DFT results

- NiFe3O6 [Cmmm]: CHGNet 0.3.0 (machine-learned potential) (remark: not the ground state) lowest zone-center optical phonon frequency (negative if imaginary) 72.48 1/cm
- Hg₂Cd₂SeTe₃ [P3m1]: PBEsol lowest zone-center optical phonon frequency (negative if imaginary) 20.03 1/cm
- Rh2Pd2SbAs [P4mm]: MACE-MPA-0 (machine-learned potential) lowest zone-center optical phonon frequency (negative if imaginary) 44.40 1/cm
- Li₂SnGeSe₄ [I4̄2m]: AM05 lowest zone-center optical phonon frequency (negative if imaginary) -52.06 1/cm
- SmCuGe [P4/nmm]: PET-OMat-S (machine-learned potential) (remark: not the ground state) lowest zone-center optical phonon frequency (negative if imaginary) 90.75 1/cm
- MnNi₅Ga₆ [Immm]: PET-OMat-S (machine-learned potential) (remark: not the ground state) lowest zone-center optical phonon frequency (negative if imaginary) 67.59 1/cm
- Co6PtNi5 [Immm]: EAM (force field) lowest zone-center optical phonon frequency (negative if imaginary) 94.53 1/cm
- NiMo₈ [I4/mmm]: PET-OMat-S (machine-learned potential) lowest zone-center optical phonon frequency (negative if imaginary) 85.64 1/cm
- Hf₅Au₃ [P4/mmm]: PBEsol lowest zone-center optical phonon frequency (negative if imaginary) 43.60 1/cm
- C₆H₄BCl₃N₂Se [C2/m], at p = 4.5 GPa: PET-OMAD-S+D3(BJ) (machine-learned potential) lowest zone-center optical phonon frequency (negative if imaginary) 82.07 1/cm
- Au₂SnBi [P6̄m2]: PET-OMat-S (machine-learned potential) lowest zone-center optical phonon frequency (negative if imaginary) 45.77 1/cm
- CdPt2Al [P4/mmm]: SevenNet-l3i5 (machine-learned potential) lowest zone-center optical phonon frequency (negative if imaginary) 55.53 1/cm
- Pd₂CuGa [P4/mmm], (001) plane strained biaxially by -1.6%: PET-OMat-S (machine-learned potential) lowest zone-center optical phonon frequency (negative if imaginary) 111.3 1/cm
- Gd₂Sn₂O₇ [C2/m]: CHGNet 0.3.0 (machine-learned potential) lowest zone-center optical phonon frequency (negative if imaginary) 76.98 1/cm
- LaCrN2 [P3121]: MACE-MPA-0 (machine-learned potential) lowest zone-center optical phonon frequency (negative if imaginary) 85.75 1/cm
- AgZnIn₂ [R3̄m]: PET-OMAD-S (machine-learned potential) lowest zone-center optical phonon frequency (negative if imaginary) 48.71 1/cm